Formula  Case  Theory  Remark  Highest optical phonon frequency at Γ [cm-1]
alpha-SnSe  +2.25% shear deformation between [010] and [100]  optB88-vdW  without LO-TO splitting  174